Formula & Space group & System & Functional & Remark & Result \\
\hline
Ag2Ni3SbO8 & R-3m & at 4 GPa & LDA & - & magnetic moment 0.21 μB/atom \\
Cd4Se3Te & Cm & +1.12% shear strain between [010] and [100] & r²SCAN & - & effective mass of electrons 0.09 m₀ \\
CoCuAl2 & P4/mmm & at 2.5 GPa & GGA-PBEsol & - & density of states within about 0.2 eV of the Fermi energy 0.474 states/eV per atom \\
Hf2ZrS3Se3 & P3m1 & +1.5% biaxial (0001) strain at constant perpendicular cell length & rev-vdW-DF2 & - & effective mass of electrons 0.48 m₀ \\
GeSn2N4 & Pm & - & GGA-PBEsol & doubtful: the gap is so narrow that the bands may be inverted & effective mass of electrons 0.12 m₀ \\
Rh2Co4CuAl7 & Amm2 & - & GGA-PBEsol & - & longest Rh–X distance (X = first-shell neighbor) 2.954 Å \\
MoWS6 & P4mm & - & GGA-PBE & - & heat of formation -0.10 eV/atom \\
Mg2Cu3Au & R-3m & - & r²SCAN+D4 & - & calculated electronic band gap 0.00 eV \\
Zr4CN & P2/c & - & GGA-PBE & - & mean atomic volume 17.0 Å^3/atom \\
PtPdAu2 & P2/m & -1.5% uniaxial strain parallel to [100] & LDA & doubtful: the average over energy may be far from the value at the Fermi level itself, and can even change the other way & density of states within about 0.4 eV of the Fermi energy 0.620 states/eV per atom \\
GeSi3O8 & P3 & -1.6% uniaxial strain along [0001] & PBE+D3(BJ) & - & effective mass of electrons 0.62 m₀ \\
CsMoO3 & Pm-3m & - & GGA-PBEsol & - & crystal density 7.030 g/cm3; mean NN distance 2.181 Å; lattice constant a 4.029 Å; average distance from the O site to its 2 nearest neighbors 2.014 Å \\